{"compound": "amorphous In-Ga-Zn oxide (In:Ga:Zn = 1:1:2)", "system": "O atom (of a hydroxyl; neighbours Ga at 1.85 Å (which has 4 O), Zn at 2.20 Å (4 O), In at 2.22 Å (5 O); H at 1.015 Å; 1.01 Å from the defect) at interstitial H (charge +1; as a hydroxyl; nearest metals Ga at 2.5 Å, In at 2.7 Å, Zn at 2.7 Å, Zn at 2.7 Å and Zn at 2.9 Å)", "method": "HSE06 ΔSCF on r2SCAN geometries", "remark": "a learned potential made the glass; without the cell's charged background, about 0.2 eV higher per unit of positive charge", "core-electron binding energy shift ΔCEBE of O 1s from the O mean in the defect-free film [eV]": 1.53}
{"compound": "carbon (C)", "space_group": "Fd-3m, No. 227", "system": "Ni_C center, charge +1, spin 1/2, about C2v symmetry, nucleus: C with 4 C at 1.53 to 1.55 Å, 3.84 Å from the atom with the most spin, mean of 4 alike", "method": "HSE06", "isotropic ¹³C hyperfine coupling constant [MHz]": 12.5, "dipolar ¹³C hyperfine coupling constant T (A∥ = a_iso + 2T) [MHz]": 2.26, "net spin within the atom's Voronoi cell [electrons]": 0.016, "atomic s spin population ρs (PAW sphere) [electrons]": 0.002, "net p-electron spin within the atom's projector augmented-wave sphere [electrons]": 0.011}
{"compound": "β-gallium oxide", "space_group": "C2/m, No. 12", "system": "Se_O center, O sublattice position coordinated by 3 Ga atoms, mean separation 1.91 Å, total spin magnetization 1 μB (charge state +1), 0 μB (charge state 0)", "method": "DD-r2SCAN", "remark": "one charge is never the lowest (negative U); such values missed their lab check", "reorganization energy in charge state +1, from the optimized geometry of charge state 0 [eV]": 1.01, "mean number of phonons emitted (Huang–Rhys factor) on relaxing in charge state +1 from the charge 0 geometry": 33, "1D effective phonon energy ħΩ, charge +1, +1/0 CCD [meV]": 24, "reorganization energy in charge state 0, from the optimized geometry of charge state +1 [eV]": 1.10, "mean number of phonons emitted (Huang–Rhys factor) on relaxing in charge state 0 from the charge +1 geometry": 35, "1D effective phonon energy ħΩ, charge 0, +1/0 CCD [meV]": 26}
{"compound": "pristine am-Al₂O₃ surface", "system": "surface Al atom (bonded to 3 O, and to O of the adsorbate; 0.6 Å below the adsorbate-free surface's top heavy atom) beside reacted EtOH (split into C2H5O (on Al) and H (on O)), areal coverage of 0.90 per square nanometer", "method": "PBEsol ΔSCF on r2SCAN+rVV10 geometries", "remark": "one small patch, and a learned potential made the glass; other products may be lower", "Al 2p3/2 BE shift from the substrate signal [eV]": 0.02}
{"compound": "baddeleyite (zirconia)", "system": "nearest-neighbor Sr_Zr–Ge_Zr pair, charge -1, spin 1/2, about C1 symmetry, nucleus: Zr with 7 O at 2.00 to 2.36 Å, 2.15 Å from the atom with the most spin", "method": "HSE06", "remark": "this charge is never the stable one; the isotropic part is numerically unsure by about 3 MHz; the isotropic part lacks core polarization", "isotropic component of the ⁹¹Zr hyperfine tensor [MHz]": 13.0}
{"compound": "pristine (101) facet of anatase TiO₂", "system": "surface Ti atom (bonded to 5 O, and to N of the adsorbate; 0.7 Å below the adsorbate-free surface's top heavy atom) beside intact adsorbed NH3, areal coverage of 0.86 per square nanometer", "method": "r2SCAN+rVV10", "shortest Ti-O bond distance [angstrom]": 1.83, "longest Ti–O bond [angstrom]": 2.04, "surface–adsorbate Ti–N bond length [angstrom]": 2.26}
{"compound": "threefold-coordinated Si with two O and one Si neighbours and an unpaired dangling bond, near the SiO₂/Si(110) interface", "system": "1.4 Å into the amorphous SiO2 from interface 1, total charge 0, reaction: among the atoms of Si• + H2S, a step that breaks S-H and forms Si-H", "method": "RPBE", "remark": "one path at one site in one model; the products have a lower arrangement; not checked against measurements", "final-state energy relative to the isolated neutral dangling bond and gas-phase H₂S [eV]": 1.40}
{"compound": "MnCl2(10-14)", "system": "reaction Mn* + PF3(g) → Mn(PF3)* at a top Mn atom (originally bonded to 5 Cl), 1.58 nm² cell", "method": "RPBE//r2SCAN+rVV10", "remark": "not checked against measurements", "reaction energy ΔE for taking up the ligand [eV]": 0.09}
{"compound": "reaction Ir(MeCp)(chd)* → Ir(MeCp)* + chd* on Ir(211) precovered with 5.5 H per nm²", "system": "1.82 nm² cell, chd: 1,3-cyclohexadiene", "method": "r2SCAN+rVV10//rev-vdW-DF2", "remark": "the same calculation in rev-vdW-DF2 missed its lab check on clean surfaces' barriers; an adsorbate's ring lies on the surface, and has nearly left its metal", "reaction barrier measured from the adsorbed reactant [eV]": 0.34}
{"compound": "amorphous HfO2 with 6.7 OH per nm², then modified (OH replaced by Br: 1.7 per nm²)", "system": "recoil ejection of HfBr from the surface, kick along the outward normal to the group HfBr as a whole, which has 5 Hf-O bonds to the surface and whose Hf lies 2.58 Å below the highest atom, 1.19 nm² cell at 0 K", "method": "r2SCAN+rVV10 on r2SCAN geometries", "remark": "not checked against measurements; a learned potential made the glass", "ΔE for removal of neutral HfBr to infinity (all atoms frozen) [eV]": 20.45}
{"compound": "HCHO(ads) → CH₂(ads) + O(ads) on Ru(0001) at a CH₂CHCH₂ precoverage of 2.9 nm⁻²", "system": "surface cell area 1.02 nm²", "method": "RPBE//rev-vdW-DF2", "remark": "any barrier to entering the layer is left out", "transition-state energy relative to the gas-phase reactant [eV]": 0.33}
{"compound": "interstitial Sn in amorphous Ta₃N₅", "system": "charge +4, Fermi level at the gap centre, ⟨lowest-energy site⟩ averaged over the simulation cells", "method": "r2SCAN+rVV10 on r2SCAN geometries", "remark": "not checked against measurements; a learned potential made the glass", "E_sol (ref. bulk Sn) [eV]": -1.54, "insertion energy relative to an isolated Sn atom [eV]": -4.93}